Calculated properties

crystal & system & method & remark & log10 of the first-order pre-exponential factor for reaction of the adsorbed species in s⁻¹ at 250 °C & base-10 logarithm of the unimolecular rate constant from the adsorbed state in s⁻¹ at 250 °C \\
\hline
disordered RuO$_{2}$ adlayer on Ru(0001) with surface OH coverage of 3.8 per nm² (model of native RuOx on Ru) & reaction Ru(tmm)(CO)3 → Ru(tmm)(CO)2* + CO* (and then CO leaves to the gas; Ru(tmm)(CO)3 = tricarbonyl(trimethylenemethane)ruthenium), 1.57 nm² surface unit cell, gas-phase pressure of 10 Pa & transition-state theory on r2SCAN+rVV10 & this method missed its lab check on sticking probabilities; includes a change of the surface's moments; one patch of a glass that a learned potential made; the adsorbed molecule has a nearly broken bond & 14.2 & 0.9 \\